Computed values

MoCl5 adsorbed on a full inhibitor layer of aniline (bound by aniline → C6H6N* + H*; 1.7 per nm²), less one molecule per cell, on bare amorphous HfO<sub>2</sub> surface (cell footprint 1.19 nm²) was studied in r2SCAN+rVV10 (remark: one patch of a glass that a learned potential made; the reference layer relaxed to a lower form), where its shortest adsorbate–surface Cl–Hf distance (Cl of the adsorbate, Hf of the surface) equals 2.61 Å, its shortest adsorbate–surface Mo–O distance (Mo of the adsorbate, O of the surface) equals 2.08 Å, its precursor Mo height above the top non-hydrogen atom of the undisturbed layer equals -1.2 Å and its Bader net charge of the adsorbate equals -0.90 e.